{"compound": "ordered Li3Sb0.5As0.5", "space_group": "No. 123", "method": "HSE06", "remark": "doubtful: it includes the strain energy of another functional's geometry", "energy of mixing from Li3Sb and Li3As in the Fm-3m structure [meV/atom]": 13.65}